First-principles data

spinel Mg2VO4 by GAM => density of states N(E) averaged over approximately E_F ± 0.4 eV 0.369 states/eV per atom, spin polarisation of the electronic states near the Fermi level 100 %, highest spin moment of any atom 1.057 Bohr magnetons
Ca6Mg3Cu11AuGa9 in #21 by r²SCAN => density of states N(E) averaged over approximately E_F ± 0.4 eV 0.442 states/eV per atom
Ca2Zn7In in #115, substitutional nickel on the zinc site (site 3 of 5), x_Ni = 14.3% by HISS => density of states N(E) averaged over approximately E_F ± 0.4 eV 0.386 states/eV per atom
RuIr6Ni in #123 by PBEsol => density of states N(E) averaged over approximately E_F ± 0.4 eV 1.036 states/eV per atom
PtAgF6 in #148, substitutional chlorine on the fluorine site, site fraction 1/24 by PBEsol => density of states N(E) averaged over approximately E_F ± 0.4 eV 0.733 states/eV per atom
Nb3W4Mo in #123, neutral tungsten-on-niobium antisite (site 1 of 2), 32-atom host supercell by PBEsol => density of states N(E) averaged over approximately E_F ± 0.4 eV 0.479 states/eV per atom
Ba2Cu4SnSb3 in #115, neutral copper vacancy (site 1 of 3), 30-atom host supercell by BEEF-vdW => density of states N(E) averaged over approximately E_F ± 0.4 eV 0.385 states/eV per atom
Zr2V3Ir in #194 by r2SCAN+SOC => density of states N(E) averaged over approximately E_F ± 0.4 eV 0.938 states/eV per atom
In7Sn5 in #25 by HSE06 => density of states N(E) averaged over approximately E_F ± 0.4 eV 0.421 states/eV per atom
Ca2Pt4Zn3Sn in P-4m2 by PBEsol => density of states N(E) averaged over approximately E_F ± 0.4 eV 0.360 states/eV per atom
Pt2B in #70, neutral hydrogen interstitial, 24-atom host supercell by LDA => density of states N(E) averaged over approximately E_F ± 0.4 eV 0.272 states/eV per atom
SrMg6In6 in C2/m, neutral Mg vacancy (site 3 of 3), 26-atom cell by LDA => density of states N(E) averaged over approximately E_F ± 0.4 eV 0.436 states/eV per atom
Pt3Al in #221, substitutional titanium on the platinum site, x_Ti = 16.7% by HSE06 => density of states N(E) averaged over approximately E_F ± 0.4 eV 0.462 states/eV per atom
Pd2AuAgSn4 in #10, neutral gold-on-tin antisite (next to 1 Ag, 2 Au and 3 Pd), 32-atom host supercell by GAM => density of states N(E) averaged over approximately E_F ± 0.4 eV 0.400 states/eV per atom
TiNi6Ge6 in P6/mmm by PBEsol => density of states N(E) averaged over approximately E_F ± 0.4 eV 0.637 states/eV per atom, spin polarisation of the electronic states near the Fermi level -0.81 %, polycrystalline shear modulus in the Voigt-Reuss-Hill approximation 77.82 GPa, E_VRH 202.8 GPa, elastic modulus C11 251.5 GPa, elastic modulus C12 117.2 GPa
TiNb2Ga2 in #127 by HSE06 => density of states N(E) averaged over approximately E_F ± 0.4 eV 0.559 states/eV per atom